First-principles data

Compound & Symmetry & System & Method & Energy of substitution [eV] \\
\hline
TaW$_2$ & No. 139 & titanium on the tungsten site, 1 of 18 replaced & GGA-PBEsol & 0.37 \\